{"compound": "Cr2RhPt", "space_group": "Pmm2", "method": "r2SCAN meta-GGA", "mean Bader charge on chromium atoms [e]": 0.89, "mean Bader charge on rhodium atoms [e]": -0.72, "mean Bader charge on platinum atoms [e]": -1.06}
{"compound": "LaRhAu2", "space_group": "C2/c", "method": "r2SCAN meta-GGA", "mean Bader charge on lanthanum atoms [e]": 1.61, "mean Bader charge on rhodium atoms [e]": -0.53, "mean Bader charge on gold atoms [e]": -0.54}
{"compound": "C4H32Ca3O26P2", "space_group": "P-1", "method": "r2SCAN+rVV10", "mean Bader charge on calcium atoms [e]": 1.68, "mean Bader charge on hydrogen atoms [e]": 0.60, "mean Bader charge on carbon atoms [e]": 0.81, "mean Bader charge on phosphorus atoms [e]": 3.64, "mean Bader charge on oxygen atoms [e]": -1.33}
{"compound": "Ba2Cd2As2O", "space_group": "P63/mmc", "method": "r2SCAN+rVV10", "mean Bader charge on barium atoms [e]": 1.40, "mean Bader charge on cadmium atoms [e]": 0.50, "mean Bader charge on arsenic atoms [e]": -1.22, "mean Bader charge on oxygen atoms [e]": -1.35}
{"compound": "C12H19NO3", "space_group": "P1", "method": "r2SCAN+rVV10", "mean Bader charge on carbon atoms [e]": 0.21, "mean Bader charge on hydrogen atoms [e]": 0.13, "mean Bader charge on oxygen atoms [e]": -1.25, "mean Bader charge on nitrogen atoms [e]": -1.15}
{"compound": "BaZn3V2O8(OH)2", "space_group": "R-3m", "method": "r2SCAN meta-GGA", "mean Bader charge on barium atoms [e]": 1.69, "mean Bader charge on zinc atoms [e]": 1.41, "mean Bader charge on vanadium atoms [e]": 2.25, "mean Bader charge on oxygen atoms [e]": -1.17, "mean Bader charge on hydrogen atoms [e]": 0.66}
{"compound": "NaLiSnO3", "space_group": "C2/m", "method": "r2SCAN meta-GGA", "mean Bader charge on sodium atoms [e]": 0.87, "mean Bader charge on lithium atoms [e]": 0.91, "mean Bader charge on tin atoms [e]": 2.49, "mean Bader charge on oxygen atoms [e]": -1.42}
{"compound": "Na2LiMgH5", "space_group": "Cmc21", "method": "r2SCAN meta-GGA", "mean Bader charge on sodium atoms [e]": 0.84, "mean Bader charge on lithium atoms [e]": 0.88, "mean Bader charge on magnesium atoms [e]": 1.65, "mean Bader charge on hydrogen atoms [e]": -0.84}
{"compound": "Cs3TlSe3", "space_group": "C2/m", "method": "r2SCAN+rVV10", "mean Bader charge on cesium atoms [e]": 0.78, "mean Bader charge on thallium atoms [e]": 0.67, "mean Bader charge on selenium atoms [e]": -1.01}
{"compound": "KCoSnO4", "space_group": "P2/m", "method": "r2SCAN+U", "mean Bader charge on potassium atoms [e]": 0.87, "mean Bader charge on cobalt atoms [e]": 1.46, "mean Bader charge on tin atoms [e]": 2.51, "mean Bader charge on oxygen atoms [e]": -1.21}
{"compound": "YPdAg2", "space_group": "Cmcm", "method": "r2SCAN meta-GGA", "mean Bader charge on yttrium atoms [e]": 1.77, "mean Bader charge on palladium atoms [e]": -0.80, "mean Bader charge on silver atoms [e]": -0.49}
{"compound": "CrP", "space_group": "Pnma", "method": "r2SCAN meta-GGA", "mean Bader charge on chromium atoms [e]": 1.01, "mean Bader charge on phosphorus atoms [e]": -1.01}
{"compound": "Cs2Rb3AgCl6", "space_group": "C2/m", "method": "r2SCAN+rVV10", "mean Bader charge on cesium atoms [e]": 0.85, "mean Bader charge on rubidium atoms [e]": 0.85, "mean Bader charge on silver atoms [e]": 0.59, "mean Bader charge on chlorine atoms [e]": -0.81}
{"compound": "C26H32N4O8Zn", "space_group": "P-1", "method": "r2SCAN+rVV10", "mean Bader charge on nitrogen atoms [e]": -1.15, "mean Bader charge on hydrogen atoms [e]": 0.13, "mean Bader charge on zinc atoms [e]": 1.28, "mean Bader charge on carbon atoms [e]": 0.36, "mean Bader charge on oxygen atoms [e]": -1.26}
{"compound": "MnNi2PdN", "space_group": "P4/mmm", "method": "r2SCAN meta-GGA", "mean Bader charge on manganese atoms [e]": 1.11, "mean Bader charge on nickel atoms [e]": 0.44, "mean Bader charge on palladium atoms [e]": -0.61, "mean Bader charge on nitrogen atoms [e]": -1.37}
{"compound": "BaFeN3", "space_group": "C2/m", "method": "r2SCAN meta-GGA", "mean Bader charge on barium atoms [e]": 1.49, "mean Bader charge on iron atoms [e]": 0.89, "mean Bader charge on nitrogen atoms [e]": -0.79}
{"compound": "La3Cu2S6", "space_group": "I4/mmm", "method": "r2SCAN meta-GGA", "mean Bader charge on lanthanum atoms [e]": 1.94, "mean Bader charge on copper atoms [e]": 0.60, "mean Bader charge on sulfur atoms [e]": -1.17}
{"compound": "BaCu2In5", "space_group": "Immm", "method": "r2SCAN meta-GGA", "mean Bader charge on barium atoms [e]": 1.24, "mean Bader charge on copper atoms [e]": -0.46, "mean Bader charge on indium atoms [e]": -0.06}
{"compound": "HfNbMo6", "space_group": "Amm2", "method": "r2SCAN meta-GGA", "mean Bader charge on hafnium atoms [e]": 1.12, "mean Bader charge on niobium atoms [e]": 0.60, "mean Bader charge on molybdenum atoms [e]": -0.29}
{"compound": "GaHfSe", "space_group": "P4/nmm", "method": "r2SCAN meta-GGA", "mean Bader charge on gallium atoms [e]": -0.56, "mean Bader charge on hafnium atoms [e]": 1.71, "mean Bader charge on selenium atoms [e]": -1.15}
{"compound": "CeFeSiN", "space_group": "P4/nmm", "method": "r2SCAN meta-GGA", "mean Bader charge on cerium atoms [e]": 1.74, "mean Bader charge on iron atoms [e]": -0.02, "mean Bader charge on silicon atoms [e]": 0.31, "mean Bader charge on nitrogen atoms [e]": -2.03}
{"compound": "C10H12O3", "space_group": "P-1", "method": "r2SCAN+rVV10", "mean Bader charge on carbon atoms [e]": 0.25, "mean Bader charge on hydrogen atoms [e]": 0.09, "mean Bader charge on oxygen atoms [e]": -1.22}
{"compound": "ordered Rb1.5K0.5AuSb", "space_group": "Pm", "method": "r2SCAN+rVV10", "mean Bader charge on rubidium atoms [e]": 0.74, "mean Bader charge on potassium atoms [e]": 0.76, "mean Bader charge on gold atoms [e]": -0.71, "mean Bader charge on antimony atoms [e]": -0.78}
{"compound": "Ca2MgBi2", "space_group": "P21/c", "method": "r2SCAN+rVV10", "mean Bader charge on calcium atoms [e]": 1.40, "mean Bader charge on magnesium atoms [e]": 1.48, "mean Bader charge on bismuth atoms [e]": -2.14}